Q: What does r2SCAN+rVV10 give for LaNdMn2As2Te2 in Pmm2?
A: The shear modulus is 31 GPa and the Young's modulus E is 79 GPa.